{"formula": "orthorhombic Ir2RuWO8", "sg": "Cmm2", "case": "under uniaxial strain of +3% in the [100] direction, other dimensions fixed", "xc": "DFT (r2SCAN)", "mean distance to the nearest neighbour [Å]": 1.971, "shortest distance from Ru to its first shell of neighbours [Å]": 1.971, "longest distance from Ru to its first shell of neighbours [Å]": 2.067}
{"formula": "triclinic ZnAs2F12", "sg": "P-1", "xc": "PET-MAD-S 1.6+D3(BJ) (machine-learned potential)", "bulk modulus [GPa]": 24}